| Crystal | Space group | Case | Functional | Theoretical bandgap energy [eV] |
|---|---|---|---|---|
| MnFeSn | #62 | biaxial ε∥ = -2.4%, (001) plane | DFT-HSE06 | 0.0 |
| Co₃Zn₂Sn | #164 | constrained to the Co₃Zn₂Ge lattice | optPBE-vdW | 0.0 |